Calculated properties

crystal; symmetry; case; functional; remark; N(E) within ~0.2 eV of EF [states/eV per atom]; spin polarization near the Fermi level [%]; largest single-site spin moment (m_max) [μB]; total energy per atom referenced to zero strain [meV/atom]; mean biaxial stress (tension positive) [GPa]
tetragonal Mn₃S₂Se; I4̄m2; biaxially strained by -3.6% in the (001) plane; PBE; not the ground state; 0.380; -31.26; 4.333; 8.927; -1.591